Simulation summary

Within optB88-vdW//rev-vdW-DF2, Ti(N(CH3)2)2Cl2 adsorbed on Al-terminated γ-TiAl(110) precovered with 7.3 CH3 per nm² (simulation cell of 1.37 nm² in the surface plane) (remark: a rough estimate, and no saddle; the path's top lies elsewhere) is found to have an energy to press the molecule through the layer, relative to the gas of 1.31 eV.

the pre-reaction complex of the gas-phase ligand exchange RhHF5 + AlH3 → RhH2F4 + AlH2F (S = 3/2) was studied in PBE0-D3(BJ)//ωB97X-D3(BJ) (remark: not checked against measurements; a species has a lower, rearranged form), where its enthalpy at 298 K relative to the separated reactants equals -383.8 kJ/mol.

Within harmonic transition-state theory on RPBE//rev-vdW-DF2, the formation of Ta(NH)* and HN(CH3)2* from Ta(HN(CH3)2)(NH)* on the N-terminated (10-11) facet of ε-phase TaN is found to have a log10 of the forward rate constant in s⁻¹ (200 °C) of 4.5, a log10 of the forward rate constant in s⁻¹ (300 °C) of 6.1, a log10 of the forward rate constant in s⁻¹ (400 °C) of 7.1 and a log10 of the backward rate constant in s⁻¹ (300 °C, per site at unit coverages) of 4.6.

amorphous Ti42Si8N50 with one Ti atom replaced by Pt (site average) was studied in DFT-r2SCAN (remark: not checked against measurements; a learned potential made the glass; some hops don't start from their lowest state; other atoms move most in some hops; some hops differ from the host atom's; only 2 sites gave a value; sites were chosen for an easy hop of the host's atom), where its activation energy of the vacancy hop relative to Ti's own (barrier difference less binding) equals 0.28 eV.

Within ωB97M-V/C-PCM//B3LYP-D4, Si-O bond breaking by H3PO4 in the water-solvated Si(CH3)(OH)2-OSiH3 cluster model of a low-permittivity organosilicate (no extra explicit H2O, [etchant] = 1 M, direct route, no adduct) (remark: this method missed its lab check) is found to have a Gibbs energy of the reactant complex relative to the separated reactants (25 °C) of 8.8 kJ/mol, a Gibbs energy of the transition state relative to the separated reactants (Si-O forms, Si-O breaks and H transfer, 25 °C) of 97.1 kJ/mol and a Gibbs energy of the product complex relative to the separated reactants (25 °C) of 19.7 kJ/mol.

Within transition-state theory on RPBE with r2SCAN+rVV10's prefactor, one Sn atom adsorbed on O-covered TiN(111) (1 ML O at the positions of the next N plane) (remark: the same calculation in r2SCAN+rVV10 missed its lab check on barriers; an idealized termination) is found to have a rate per path of hopping in the easiest direction (25 °C) of 8.7e+07 s⁻¹, a rate per path of hopping in the easiest direction (100 °C) of 6.9e+08 s⁻¹, a rate per path of hopping in the easiest direction (250 °C) of 7.3e+09 s⁻¹ and a rate per path of hopping in the easiest direction (400 °C) of 2.7e+10 s⁻¹.

Within G0W0@ωB97X-D3(BJ)//ωB97X-D3(BJ), gaseous Hf(NH2)(NMe2)2 (name: amidobis(dimethylamido)hafnium) (remark: not checked against measurements) is found to have a binding energy of occupied level 19 (counted from the highest, with levels of like energy grouped) of 27.0 eV, a binding energy of occupied level 20 (counted from the highest, with levels of like energy grouped) of 39.0 eV and a binding energy of occupied level 21 (counted from the highest, with levels of like energy grouped) of 39.4 eV.

Within r2SCAN+rVV10 with HSE06 band edges, a P atom occupying a Se lattice site (PSe) in Ge4SeS3 (P-1, no. 2) (ordered alloy) (remark: this method missed its lab check) is found to have a highest stable charge of 0.00 e and a lowest stable charge of -1 e.

The band of the O-H stretch of hydrogen-bonded OH bonded to two Hf (the lower in wavenumber of 2 such; one mode per cell) at the reacting site after the step N-H* + HfCl4 → N-HfCl3* + HCl on aminated monoclinic HfO2(001), with 3.8 bridging NH2 and 3.8 bridging OH per nm² (1.1 nm² cell) was studied in r2SCAN+rVV10 (remark: not checked against measurements; the product may have lower forms), where its infrared intensity (per cell, field normal to the surface) equals 1.6 km/mol.

hfac* + NH3* → Hhfac* + NH2* on Rh(100) (Hhfac: hexafluoroacetylacetone (enol), hfac: hexafluoroacetylacetonate) was studied in harmonic transition-state theory on optB88-vdW//rev-vdW-DF2 (remark: the same calculation in rev-vdW-DF2 missed its lab check on barriers), where its log10 of the backward rate constant in s⁻¹ (300 °C, per site at unit coverages) equals 6.0.

An O atom (bonded to 3 In and 1 Zn at 2.00 to 2.33 Å) in a-InZnO (In:Zn = 5:1) (defect-free, melt-quenched sample 6) was studied in LAK on r2SCAN geometries (remark: such values missed their lab check; a learned potential made the glass), where its quadrupole coupling C_Q of ¹⁷O equals 3.50 MHz.

Within ωB97X-D3(BJ), the product complex of the gas-phase ligand exchange SiH(N(CH3)2)3 + Al(CH3)3 → SiH(CH3)(N(CH3)2)2 + Al(N(CH3)2)(CH3)2 (in the singlet electronic state) is found to have an entropy at 298 K and 1 bar relative to the separated reactants of -211.2 J/(mol K), a N-Al distance (additional bond between the two reactants) of 2.07 Å, a N-Al Mayer bond order (additional bond between the two reactants) of 0.44 and a total Hirshfeld charge on the first reactant's atoms of 0.11 e.